DFT results

crystal, space group, case, experimental value, method, result
VMo3Te2S6, Pm, -, -, DFT-r2SCAN, density of states within about 0.4 eV of the Fermi level 0.345 states/eV per atom
Fe2TeO6, P42/mnm, ferromagnetically ordered, "Fe2TeO6 (P42/mnm): ordered moment 4.19 μB (for Fe, 4.2 K)", DFT-PBEsol, density of states within about 0.4 eV of the Fermi level 0.469 states/eV per atom; spin polarisation near the Fermi level -49.52 %; largest spin moment on one atom 1.054 μB
ordered WReS2Te0.5Se1.5, Pm, -, -, DFT-PBE, density of states within about 0.4 eV of the Fermi level 0.391 states/eV per atom
Au-In-Sn compound AuInSn, Amm2, -2% [001] uniaxial strain, -, DFT-PBEsol, "density of states within about 0.4 eV of the Fermi level 0.370 states/eV per atom; energy relative to the unstrained cell 1.945 meV/atom; uniaxial stress, positive in tension -0.918 GPa"
Ti-Ta-Nb-Al compound TiTa2NbAl12, Pmmm, shear strain of +4.5% between the [010] and [001] directions, -, DFT-PBE, density of states within about 0.4 eV of the Fermi level 0.250 states/eV per atom; energy relative to the unstrained cell 10.39 meV/atom; shear stress 4.627 GPa
Ba-Pt-Pd compound Ba2Pt5Pd5, Cmmm, (001)-plane biaxial strain: -1.5%, -, DFT-PBEsol, "density of states within about 0.4 eV of the Fermi level 0.725 states/eV per atom; energy relative to the unstrained cell 7.671 meV/atom; mean in-plane stress, positive in tension -4.183 GPa"
MnTe, Cmcm, -, "MnTe (NiAs type, P63/mmc): ordered moment 5 μB (for Mn)", DFT-r2SCAN, density of states within about 0.4 eV of the Fermi level 0.185 states/eV per atom; largest spin moment on one atom 4.179 μB
zirconium platinum silicide (ZrPtSi), P4222, -, -, DFT (LDA), density of states within about 0.4 eV of the Fermi level 0.692 states/eV per atom
hafnium niobium aluminum carbide (HfNbAlC), P-6m2, -, -, PW91, density of states within about 0.4 eV of the Fermi level 0.325 states/eV per atom
ordered ScTaAl1.5Ga0.5Si2, C2, (001)-plane biaxial strain: -1%, -, DFT-PBE, "density of states within about 0.4 eV of the Fermi level 0.651 states/eV per atom; energy relative to the unstrained cell 2.710 meV/atom; mean in-plane stress, positive in tension -2.630 GPa"
beta-pyrochlore CsOs2O6, -, external pressure of 6 GPa, -, DFT-r2SCAN, density of states within about 0.4 eV of the Fermi level 0.553 states/eV per atom
tantalum tungsten molybdenum nitride (TaW2Mo3N6), P3m1, (11-20)-plane biaxial strain: +1.5%, -, WC, density of states within about 0.4 eV of the Fermi level 0.680 states/eV per atom
strontium ruthenium iridium oxide (Sr4RuIrO8), C2/m, -, -, DFT-PBEsol, density of states within about 0.4 eV of the Fermi level 0.433 states/eV per atom; spin polarisation near the Fermi level -3.90 %
Ta2Si6CGe7, P3m1, -, -, DFT-PBE, density of states within about 0.4 eV of the Fermi level 0.591 states/eV per atom
alpha-Ta5Si3, I4/mcm, -, -, DFT-PBE, density of states within about 0.4 eV of the Fermi level 0.366 states/eV per atom
SbB2As3, Cmc21, external pressure of 16 GPa, -, LAK, density of states within about 0.4 eV of the Fermi level 0.157 states/eV per atom